DFT results

As2 In6 P3 Sb1 (No. 8) by PBEsol+D3(BJ) (remark: doubtful: it includes the strain energy of another functional's geometry) -> heat of formation -0.09 eV atom⁻¹
Br1 Cl3 Hg1 K2 (No. 8) by DFT-PBEsol (remark: doubtful: the cell and its end members may not have kept one structure) -> excess enthalpy over a mechanical mixture of C2/m K$_{2}$HgCl$_{4}$ and C2/m K$_{2}$HgBr$_{4}$ 0.883 meV atom⁻¹